DFT results

With rev-vdW-DF2, we obtain for free-standing 2H-WS2 monolayer containing Ni_W beside V_S (remark: not checked against measurements) a binding energy of the complex (neutral pair from neutral constituents, energy released on pairing) of 1.66 eV.
With rev-vdW-DF2, we obtain for substitutional C at one Te site next to a vacant Te site in the same Te plane of freestanding single-layer 2H-MoTe2 (remark: not checked against measurements) a binding energy of the complex (neutral pair from neutral constituents, energy released on pairing) of 0.04 eV.
Calculations on tin substituting for molybdenum next to one hydrogen adatom in free-standing monolayer 2H-MoS2 with HSE06 hybrid DFT (remark: not checked against measurements) yield a binding energy of the complex (neutral pair from neutral constituents, energy released on pairing) of 1.66 eV.
Calculations on a vacancy of B beside O on N's site in free-standing monolayer h-BN with rev-vdW-DF2 (remark: not checked against measurements) yield a binding energy of the complex (neutral pair from neutral constituents, energy released on pairing) of 6.06 eV.